DFT results

GeLiSi(11-20) in R3m, #160, 7.7 Å film
functional: PBE
calculated bandgap energy: 0.00 eV

InN, (10-10) film, about 12 Å thick
functional: PBEsol
valence band maximum below the vacuum level: 5.20 eV

beta-Si3N4 in P63/m, neutral Si vacancy, 28-atom cell
functional: PBEsol
mean outward displacement of first-shell atoms from the defect site: 0.108 angstrom
largest displacement of a host atom: 0.162 angstrom

body-centered cubic W(111), 4.6 Å film
functional: MACE-MPA-0 (machine-learned potential)
surface energy γ: 3.85 J m-2
experiment: W (Im-3m): mean surface energy = 2.9 J/m² (crystal-vapor)

cubic HfO2
functional: PBEsol
ε(0): 33.8
experiment: static permittivity = 22 (single crystal, 298 K, stabilized with 15% yttria)

ordered Ba0.5Sr0.5ZrO3 in Cmmm, #65
functional: r2SCAN
effective mass of electrons: 0.53 m_0

ordered CdAs0.5P1.5 in C2, #5
functional: PET-OMat-S+D3(BJ) (machine-learned potential)
Voigt–Reuss–Hill shear modulus: 21.83 GPa
polycrystalline Young's modulus (Hill): 56.36 GPa
frequency of the highest optical mode at Γ in the computed cell: 447.7 1/cm
E_mix (ref. CdAs2 and CdP2, both I4122): 10.63 meV/atom
polycrystalline Poisson's ratio ν (Hill average): 0.291
polycrystalline longitudinal sound velocity: 3.924 km/s

ordered Sn0.375Ge0.125Si0.5C in R3m, #160
functional: mBJ
effective mass of electrons: 0.35 m_0

NbRu2Ti(110) in Fm-3m, #225, 6.6 Å film
functional: PBEsol
average nearest-neighbor distance: 2.616 angstrom
slab thickness d between the centres of the outermost atoms: 4.479 angstrom
shortest interatomic distance d_min: 2.547 angstrom

GaAlO3 in R3c, (11-20) surface, 7.4 Å film
functional: PET-OMat-S+D3(BJ) (machine-learned potential)
surface energy γ: 1.93 J m-2

ordered Hf0.25Zr0.25Ti0.5Si in Pm, #6, In_Si center (site 3 of 4), 25% In
functional: PBE+SOC
DOS within ~0.4 eV of EF: 0.512 states/eV per atom

ordered Ga0.25Al0.75As0.75Sb0.25(010) in Cm, #8, 10.2 Å film
functional: PBE0@PBE
calculated bandgap energy: 1.84 eV